Computed values

CuRhZrSi2 (I-4m2, tetragonal), neutral Zr(Rh) defect, 25-atom cell by DFT (r2SCAN) => average nearest-neighbor outward relaxation at the defect site 0.106 Å, maximum host-atom displacement 0.191 Å
VCoS3 (P21/m, monoclinic), neutral Va(S) defect (4-fold site), 30-atom cell, from the pure elements by r2SCAN+rVV10 (remark: doubtful) => defect formation enthalpy ΔHf 1.95 eV
chromium aluminium carbide (R3m, rhombohedral) by DFT (PBEsol) => lattice parameter a 2.810 Å, unit-cell parameter c 18.95 Å, mass density 5.495 g/cm^3, mean distance to the closest neighbouring atom 2.114 Å, shortest nearest-neighbor distance 1.939 Å; vs experiment: Cr2AlC (P63/mmc): density = 5.24 g/cm³ (theoretical (X-ray) density)
arsenic(III) selenide (C2/m, monoclinic), Mn(As) defect (6-fold site), 1 in 12 by rVV10 => computed HOMO-LUMO gap 0.063 eV
Cr5Ge3C (P63/mcm, hexagonal), Co(Cr) defect (8-fold site), 1 in 20 by DFT (r2SCAN) (remark: doubtful) => substitutional energy -1.01 eV
Mo4S7Te (P3m1, trigonal), Re(Mo) defect (site 4 of 4), 1 in 12 by MACE-MPA-0+D3(BJ) (machine-learned potential) => substitutional energy 1.18 eV
La3PuBr12 (P-6) by PET-OMat-S (machine-learned potential) => heat of formation -2.07 eV per atom
Au2RhY (I4/mmm, tetragonal), (1 0 0) slab, 4.0 Å film by DFT (r2SCAN) => mean distance to the closest neighbouring atom 2.731 Å, z_max − z_min of the slab's atomic positions 2.439 Å, shortest nearest-neighbor distance 2.629 Å
Al3Mn (P42/mnm, tetragonal) by MACE-MPA-0 (machine-learned potential) => arithmetic mean of the Voigt and Reuss shear moduli 57.33 GPa, aggregate Young's modulus Y (VRH) 142.5 GPa, elastic modulus C11 152.0 GPa, elastic modulus C12 56.19 GPa, elastic modulus C13 72.04 GPa, elastic modulus C33 126.5 GPa
Ni2Pd5Co3 (P3m1, trigonal) by MACE-MPA-0 (machine-learned potential) => incompressibility 167 GPa
1T-titanium disulphide, Rh(Ti) defect, 1 in 9 by r2SCAN+D3(BJ) => substitutional energy 3.49 eV
AlGaPSb (Pm) by SCAN (remark: doubtful: it includes the strain energy of another functional's geometry) => ΔE_mix vs. Pmn21 Ga2PSb and Pmn21 Al2PSb 2.399 meV/atom
Cu2SiS3 (Cmc21), Bi substituting for Si, 1 in 6 by hybrid DFT (HSE06) (remark: doubtful: it includes the strain energy of another functional's geometry) => substitutional energy 2.84 eV
Zr4C2TeSe (P-6m2, hexagonal), Ti(Zr) defect (site 1 of 2), 1 in 16 by DFT (r2SCAN) => mean density of states in a window of roughly ±0.4 eV centred on EF 0.252 states/eV per atom
ZnGdAsO (P4/nmm, tetragonal), neutral v(Zn) defect, 32-atom cell, from the pure elements by DFT (r2SCAN) (remark: doubtful) => defect formation enthalpy ΔHf 1.26 eV
Au2AgK3As2 (C2/m, monoclinic) by hybrid DFT (HSE06) => heat of formation -0.51 eV per atom
MoHfBa2O6 (Fm-3m, cubic), Cs(Ba) defect, 1 in 8 by PBEsol+DMFT => largest lasting magnetic moment of any d shell in the paramagnetic regime 1.379 μ_B, largest instantaneous d-shell moment m_inst 1.961 μ_B
CuCoS2 (R-3m), (11-20) surface, 5.0 Å film by r2SCAN+rVV10 => WF 5.30 eV
Cr4Nb5Ta7 (P-43m, cubic) by DFT (r2SCAN) => average volume per atom 16.3 Å3/atom
Ta2ScYO8 (P2, monoclinic) by DFT (PBEsol) (remark: doubtful) => me* 1.75 m_0
Ga6AgSr (P4/mmm, tetragonal) by hybrid DFT (HSE06) => heat of formation -0.27 eV per atom
Ga7Ni3 (Im-3m, cubic) by DFT-LDA => mean density of states in a window of roughly ±0.4 eV centred on EF 0.264 states/eV per atom
Ag2CaSr (Pmma, orthorhombic), neutral v(Ca) defect, 32-atom cell by hybrid DFT (HSE06) => mean density of states in a window of roughly ±0.4 eV centred on EF 0.464 states/eV per atom
Cu2SnCl6, Pd substituting for Cu in a sheet, 1 in 8 by DFT (r2SCAN) (remark: doubtful: the moment doesn't fit the electron count, so bands are partly filled on this k-mesh) => net spin magnetic moment per cell 1.145 μ_B, largest single-site spin moment (m_max) 0.818 μ_B
BiInMg2 (P4/mmm, tetragonal), Sn(Bi) defect, 1 in 8 by WC (remark: doubtful: it includes the strain energy of another functional's geometry) => substitutional energy -0.01 eV
Mo2V9 (C2/m, monoclinic), (1 1 0) slab, 4.0 Å film by hybrid DFT (HSE06) (remark: doubtful: it includes the strain energy of another functional's geometry) => surface energy σ 2.79 J m-2
GeSiC3 (Imm2, orthorhombic) by DFT-LDA (remark: doubtful: it includes the strain energy of another functional's geometry) => heat of formation 0.48 eV per atom
clinopyroxene magnesium metagermanate, Mo(Ge) defect, 1 in 8 by hybrid DFT (HSE06) (remark: doubtful: two programs disagree under PBEsol) => largest single-site spin moment (m_max) 1.038 μ_B
AuCa2O2Cl (R-3m, rhombohedral) by DFT (PBEsol) => arithmetic mean of the Voigt and Reuss shear moduli 22.72 GPa, aggregate Young's modulus Y (VRH) 61.08 GPa, elastic modulus C11 101.2 GPa, elastic modulus C12 53.89 GPa, elastic modulus C13 40.51 GPa, elastic modulus C33 114.9 GPa
Pd5Pt (C2/m, monoclinic), (0 1 0) slab, 12.4 Å film by r2SCAN+SOC => mean density of states in a window of roughly ±0.2 eV centred on EF 1.957 states/eV per atom
Mn2CoFe3 (P-3m1) by r2SCAN-L => magnetic moment 1.87 μB/atom
HfSeTe (P21/m, monoclinic) by HSE06+D3(BJ) => computed E_gap 0.30 eV